DFT results

Calculations on PtPdIn (space group C2/m, no. 12) with MACE-MPA-0 (machine-learned potential) (remark: without LO-TO splitting) yield an ω_max(Γ) of 168 cm⁻¹.

Calculations on Ba4BiSbO8 (space group Cmmm, no. 65) with GGA-PBEsol yield a calculated band-gap energy of 1.54 eV.

With SCAN+rVV10, we obtain for Bi2Sb2SeSTe4 (space group P2/m, no. 10) a V/N of 31.3 Å^3/atom.

With GGA-PBEsol, we obtain for Sc3As2S (space group P-3m1) a B_0 of 96 GPa.

Calculations on TaMn2 (space group I4/mmm, no. 139) with GGA-PBEsol yield a lowest optical phonon frequency at Γ (imaginary shown as negative) of 108.3 cm⁻¹.

Calculations on RuSn2 (space group I4/mcm, no. 140) (biaxially strained by +2% in the (110) plane, cell otherwise fixed) with GGA-PBEsol yield a calculated band-gap energy of 0.00 eV.

Calculations on Y4AsBiSb2 (space group Cmmm) (-2.4% biaxial strain in the (001) plane) with r2SCAN meta-GGA yield an electronic DOS in a window of about ±0.2 eV centered on the Fermi energy of 0.119 states/eV per atom, an energy relative to the unstrained structure of 14.66 meV atom⁻¹ and an average in-plane stress (tensile positive) of -3.465 GPa.

Calculations on Sn4CGe3 (space group P-4m2, no. 115) with HSE06 hybrid DFT (remark: doubtful: it includes the strain energy of another functional's geometry) yield an E_f of 0.41 eV/atom.

Calculations on SrPbHf2O6 (space group Imm2, no. 44) (uniaxial strain ∥ [001]: +2%, transverse dimensions constant) with r2SCAN meta-GGA yield an energy relative to the unstrained structure of 4.785 meV atom⁻¹ and a uniaxial stress (tension positive) of 5.316 GPa.

With r2SCAN meta-GGA, we obtain for NbMoGe4 (space group C2/m, no. 12) a lattice parameter a of 8.999 Å, a b lattice parameter of 3.344 Å, a unit-cell edge length c of 6.719 Å, a density of 8.483 g/cm3, an average nearest-neighbor distance of 2.718 Å and a lattice angle β of the conventional cell of 111.8 degrees.

With GGA-PBEsol, we obtain for Cu2HgGeS2Te2 (space group C2, no. 5) ((010) plane strained biaxially by +1%) an energy relative to the unstrained structure of 0.974 meV atom⁻¹ and an average in-plane stress (tensile positive) of 0.649 GPa.

With DFT-LDA, we obtain for NbMoSe3Te (space group P3m1) an electronic DOS in a window of about ±0.2 eV centered on the Fermi energy of 0.515 states/eV per atom.

Calculations on SrOBr (space group C2/m, no. 12) (under 6 GPa) with r2SCAN+D3(BJ) (remark: without LO-TO splitting) yield an ω_max(Γ) of 837 cm⁻¹.

With r2SCAN meta-GGA, we obtain for ZrTaAg (space group P4/nmm, no. 129) a phonon-limited in-plane resistivity ρ_ab at 300 K of 27.67 uOhm cm, a phonon resistivity ρ_ph parallel to c at T = 300 K of 40.75 uOhm cm, an electron-phonon coupling constant λ of 0.636 and a mean free path of electrons at 300 K of 3.930 nm.

With r2SCAN+D4, we obtain for Cd2AlBiO6 (space group R3, no. 146) a hole effective mass m_h* harmonically averaged over directions of 2.057 mₑ.

With BEEF-vdW, we obtain for W4STe7 (space group P3m1, no. 156) a V/N of 25.9 Å^3/atom.

With HSE06 hybrid DFT, we obtain for Zr2MoWGe4Si4 (space group C222) a B_0 of 143 GPa.

Calculations on Cu2ZnAl2Se5 (space group Cm, no. 8) with GGA-PBEsol yield an E_f of -0.60 eV/atom.

Calculations on InAl5As3Sb3 (space group P3m1, no. 156) ((11-20) plane strained biaxially by -1%) with GGA-PBEsol yield a calculated band-gap energy of 0.32 eV.

Calculations on GaP (space group P42/mnm) with DD-PBE0 yield a calculated band-gap energy of 1.78 eV. Experiment gives GaP (F-43m) a band gap of 2.24 eV (300 K).

With GGA-PBEsol, we obtain for Mg2CdZn2S5 (space group I-4m2, no. 119) ((001) plane strained biaxially by -1.5%) a total (electronic + ionic) dielectric constant of 8.1.

Calculations on Ta3NbMo2 (space group P4/mmm, no. 123) with WC yield an electronic DOS in a window of about ±0.2 eV centered on the Fermi energy of 0.958 states/eV per atom.

With GGA-PBEsol, we obtain for Sr2PtCuP2 (space group Amm2) (remark: doubtful) an electronic DOS in a window of about ±0.4 eV centered on the Fermi energy of 0.282 states/eV per atom.

Calculations on Ba4CdTe5 (space group I4/mmm) with GGA-PBEsol (remark: doubtful) yield an average high-frequency dielectric constant of 8.291 and a n_∞ (orientational average) of 2.880.

Calculations on In2Ga4P3Bi3 (space group P3m1, no. 156) with PET-OMat-S (machine-learned potential) yield a C44 of 17.86 GPa, a ν_VRH of 0.310, a polycrystalline longitudinal sound velocity of 3.399 km/s, a polycrystalline shear wave velocity of 1.783 km/s and an elastic-constant Debye temperature T_D of 193.6 K.

With HSE06+D3(BJ), we obtain for Si2STeSe2 (space group Cm, no. 8) a calculated band-gap energy of 2.12 eV.

Calculations on Li2Zn2AsP (space group Cm, no. 8) (ε_[100] = +2.4%, uniaxial) with r2SCAN meta-GGA yield a total (electronic + ionic) dielectric constant of 20.7.

Calculations on NbTa3 (space group P42/mmc, no. 131) (in the unit cell of NbW3) with HSE06 hybrid DFT yield a calculated band-gap energy of 0.00 eV.

With GGA-PBEsol, we obtain for LiTlMoF6 (space group P312, no. 149) (remark: without LO-TO splitting) an ω_max(Γ) of 579 cm⁻¹.

Calculations on Al4Se5S (space group P1, no. 1) with GGA-PBEsol yield a conduction-band effective mass of 0.20 mₑ.

With HISS, we obtain for Mg4Mn4Si3Ge (space group I4mm, no. 107) (remark: not the ground state) a calculated band-gap energy of 0.00 eV.

Calculations on HfZr2Se3S3 (space group P1, no. 1) with PET-OMat-S+D3(BJ) (machine-learned potential) yield a B_0 of 41 GPa.